When CrB-type YGe in Cmcm (strained +2.4% in shear between [010] and [100]) is calculated with MS0, the density of states within about 0.2 eV of the Fermi level is 0.470 states/eV per atom, the mean Fermi velocity is 4.879 10⁵ m/s, the energy relative to the unstrained cell is 2.082 meV/atom and the shear stress is 1.248 GPa.
We ran PBEsol on AgGaSe2 in Pmn2_1 and found that its density of states within about 0.2 eV of the Fermi level is 0.065 states/eV per atom and its energy relative to the I-42d structure is 75.53 meV/atom.